Calculated properties

Compound, Space group, System, Functional, Remark, Result
stannous bromide, "C2/m, monoclinic", pressure: 8 GPa, r2SCAN+rVV10, -, cell volume per atom 25.5 Å3/atom
In2MnZnF6, Fm-3m, +2% biaxial strain in the (110) plane, HSE06, -, magnetization M 0.50 μB per atom
Nb-Rh-Al compound NbRh2Al3, "P4/mmm, tetragonal", +1% isotropic strain within the (001) plane, PET-OMat-S (machine-learned potential), without LO-TO splitting, highest optical phonon frequency at Γ 368 cm-1
osmium ruthenium iron phosphide (OsRuFe2P8), "C2/m, monoclinic", +1% uniaxial strain parallel to [001], SevenNet-0+D3(BJ) (machine-learned potential), -, cell volume per atom 13.3 Å3/atom